According to r2SCAN ΔSCF, a metal with a share of the trapped electrons at an O vacancy holding one H (charge -1; with two electrons trapped on metals) in InGaZnO4 (amorphous) (remark: not checked against measurements; a learned potential made the glass; most sites may ionize in a larger cell; some sites aren't minima in HSE06; some sites include a lasting rearrangement of the glass; most sites are probably less stable than at charge +1) has an intersite spread in the chemical shift of the In 3d photoelectron binding energy (1σ, restricted to the 50 sites where that atom is In) of 0.32 eV.